Ni$_6$ZnGa$_8$ (0001) [R$\bar{3}$], 9.7 Å film by DFT (PBEsol) => average DOS within approximately ±0.2 eV of the Fermi level 0.322 states/eV per atom
FeIr$_2$ (1 0 0) [C2/m], 9.3 Å film by DFT (PBEsol) (remark: not the ground state) => average DOS within approximately ±0.2 eV of the Fermi level 1.276 states/eV per atom, spin polarisation in the vicinity of the Fermi level 1.14 %, maximum site-projected spin moment 2.277 Bohr magnetons
Mn2CoSn [F-43m], (110) surface, 6.3 Å film by optPBE-vdW (remark: doubtful: the cells may be in different spin or electronic states, so their differences needn't come from the stated change) => average DOS within approximately ±0.2 eV of the Fermi level 0.948 states/eV per atom, spin polarisation in the vicinity of the Fermi level -22.30 %, maximum site-projected spin moment 3.493 Bohr magnetons
Mo$_2$Ru$_5$ [R$\bar{3}$m] by DFT (r2SCAN) => average DOS within approximately ±0.2 eV of the Fermi level 1.120 states/eV per atom
SrLaAu$_3$ (1 1 0) [Cmcm], 7.9 Å film by DFT (r2SCAN) => average DOS within approximately ±0.2 eV of the Fermi level 0.575 states/eV per atom
Mg4ScRh5 [P4/mmm], (110) surface, 8.8 Å film by DFT (LDA) => average DOS within approximately ±0.2 eV of the Fermi level 0.731 states/eV per atom
PuBr$_3$ [Cmcm], sheet, 2 layers by rVV10+SOC (remark: doubtful) => average DOS within approximately ±0.2 eV of the Fermi level 1.557 states/eV per atom
ordered Hf$_{0.5}$Zr$_{0.25}$Ti$_{0.25}$N [C2/m] by DFT (PBEsol) => average DOS within approximately ±0.2 eV of the Fermi level 0.361 states/eV per atom
MgGa (11$\bar{2}$0) [P$\bar{6}$m2], 4.7 Å film by vdW-DF2 => average DOS within approximately ±0.2 eV of the Fermi level 0.381 states/eV per atom
CaNbB$_4$ (11$\bar{2}$0) [P6/mmm], 6.2 Å film by SOGGA => average DOS within approximately ±0.2 eV of the Fermi level 0.559 states/eV per atom
IrCo$_6$Ni$_5$ (0 0 1) [Immm], 5.2 Å film by DFT (r2SCAN) => average DOS within approximately ±0.2 eV of the Fermi level 0.727 states/eV per atom, spin polarisation in the vicinity of the Fermi level -63.69 %, maximum site-projected spin moment 2.155 Bohr magnetons
Ni$_5$GaSe$_2$ [I4/mmm], sheet, 1 layer by rVV10 => average DOS within approximately ±0.2 eV of the Fermi level 0.524 states/eV per atom
ordered Zr$_{0.5}$Ti$_{0.5}$As (11$\bar{2}$0) [R3m], 3.7 Å film by DFT (r2SCAN) => average DOS within approximately ±0.2 eV of the Fermi level 0.666 states/eV per atom
TiMnFeAl (1 1 0) [F$\bar{4}$3m], 6.2 Å film by DFT (PBEsol) (remark: doubtful) => average DOS within approximately ±0.2 eV of the Fermi level 1.057 states/eV per atom, spin polarisation in the vicinity of the Fermi level -30.39 %, maximum site-projected spin moment 2.797 Bohr magnetons
SrPtPdO$_6$ [P312] by r2SCAN+rVV10 => average DOS within approximately ±0.2 eV of the Fermi level 1.035 states/eV per atom
HfNbSn [I4/mmm] by r2SCAN-L => average DOS within approximately ±0.2 eV of the Fermi level 0.498 states/eV per atom
Au$_4$Cu$_3$ [I4/mmm] by r2SCAN+SOC => average DOS within approximately ±0.2 eV of the Fermi level 0.292 states/eV per atom
CaZnPb [P6$_3$mc] by r2SCAN-L => average DOS within approximately ±0.2 eV of the Fermi level 0.116 states/eV per atom
Nb3TiC2Ge2 [P3m1], (11-20) surface, 4.7 Å film by DFT (PBEsol) => average DOS within approximately ±0.2 eV of the Fermi level 0.485 states/eV per atom
Hf$_4$AuZnC$_2$ (11$\bar{2}$0) [P$\bar{6}$m2], 8.1 Å film by hybrid DFT (HSE06) => average DOS within approximately ±0.2 eV of the Fermi level 0.410 states/eV per atom
YbCeSe$_3$ (1 1 0) [Cmcm], 15.2 Å film by DFT (r2SCAN) => average DOS within approximately ±0.2 eV of the Fermi level 0.784 states/eV per atom
half-Heusler HoNiBi (1 1 0), 4.5 Å film by DFT (PBEsol) (remark: doubtful) => average DOS within approximately ±0.2 eV of the Fermi level 1.844 states/eV per atom, spin polarisation in the vicinity of the Fermi level -74.92 %
Fe$_2$PdNi (1 0 0) [I4/mmm], 3.6 Å film by rMS-RPBEl => average DOS within approximately ±0.2 eV of the Fermi level 0.797 states/eV per atom, spin polarisation in the vicinity of the Fermi level -62.83 %, maximum site-projected spin moment 3.117 Bohr magnetons
VMo$_4$Ir$_5$ [P4/mmm] by DFT (r2SCAN) => average DOS within approximately ±0.2 eV of the Fermi level 0.650 states/eV per atom
LaIrIn$_2$ (0 1 0) [Cmcm], 15.3 Å film by r2SCAN+SOC => average DOS within approximately ±0.2 eV of the Fermi level 0.531 states/eV per atom
PdCuZnAl (1 1 0) [P4mm], 10.7 Å film by DFT (PBEsol) => average DOS within approximately ±0.2 eV of the Fermi level 0.352 states/eV per atom
Sc$_6$RuCo (1 0 0) [I4/mmm], 11.1 Å film by DFT (PBEsol) => average DOS within approximately ±0.2 eV of the Fermi level 1.335 states/eV per atom, spin polarisation in the vicinity of the Fermi level 12.35 %, maximum site-projected spin moment 0.379 Bohr magnetons
ZrMo$_4$ (1 0 0) [I4/m], 3.6 Å film by r2SCAN+rVV10 => average DOS within approximately ±0.2 eV of the Fermi level 1.043 states/eV per atom
Ca$_3$Mg$_2$Ga (1 0 0) [Cmmm], 8.0 Å film by DFT (PBEsol) => average DOS within approximately ±0.2 eV of the Fermi level 0.895 states/eV per atom
Sr$_2$PtZn (0 1 0) [Amm2], 8.9 Å film by DFT (PBEsol) (remark: doubtful) => average DOS within approximately ±0.2 eV of the Fermi level 0.514 states/eV per atom
LaAgCu [C2/m], (001) surface, 11.5 Å film by hybrid DFT (HSE06) => average DOS within approximately ±0.2 eV of the Fermi level 0.524 states/eV per atom
B19 WIr [Pmma], (001) surface, 19.2 Å film by DFT (r2SCAN) => average DOS within approximately ±0.2 eV of the Fermi level 0.703 states/eV per atom